DFT results

According to MS0, CaF2-type NiSi2 has a density of states within about 0.4 eV of the Fermi level of 0.273 states/eV per atom.
According to vdW-DF3-opt2, Rb2SF4Br2 [I4/mmm, #139] (remark: doubtful) has a hole mass (harmonic mean over directions) of 0.435 m_e.
In experiments on Pt0.5Ni0.5 (alloy, disordered fcc, Fm-3m), the band gap is 0 eV (a metal, no gap). At the HSE06 level, L10 NiPt [P4/mmm, #123] shows a calculated band gap of 0.0 eV.
At the r2SCAN level, Mg2Cd2Se3Te [Pm, #6] (remark: without LO-TO splitting) shows a top optical phonon of 276 cm⁻¹.
At the HSE06 level, Ta2VSi2Ge [Cmmm, #65] shows a calculated band gap of 0.0 eV.
At the r2SCAN level, YScCu2O2Se2 [P4mm, #99] (remark: doubtful) shows a hole mass (harmonic mean over directions) of 0.640 m_e.
At the HSE06 level, Mg2Pd3Sn [P-3m1, #164] shows a calculated band gap of 0.0 eV.
According to PBEsol, PbGeSi2O8 [Immm] has a volume of 10 Å³ per atom.
According to AM05, BaMnRhP2 [I-4m2] has a lowest optical phonon at the zone centre (negative if imaginary) of 92.51 cm⁻¹.
At the HSE06 level, CaYAu2Ga4 [Amm2] (remark: doubtful: it includes the strain energy of another functional's geometry) shows an energy of formation of -0.7 eV per atom.
At the HSE03 level, ScO2 [P-1, #2] shows a volume of 11 Å³ per atom.
According to r2SCAN, InGa3Al2N6 [Pmm2] has a volume of 12 Å³ per atom.